Q: What does r2SCAN+rVV10 give for the reaction HfCp(NMe2)3 → C11H22HfN3* + H* (by C-H scission; HfCp(NMe2)3 = (cyclopentadienyl)tris(dimethylamido)hafnium) at a full inhibitor layer of hexafluoroacetylacetone (enol) (bound by Hhfac → C5HO2F6* + ½ H2; 2.5 per nm²) on pristine Ru(0001) (1.57 nm² of surface per supercell) (remark: an unconfirmed saddle; the inhibitors move aside, over an unknown barrier)?
A: The Bader charge of the reacting Ru atom at the transition state is 0.01 e, the Bader charge of the reacting C atom at the transition state is 0.57 e and the Bader charge of the reacting H atom at the transition state is -0.14 e.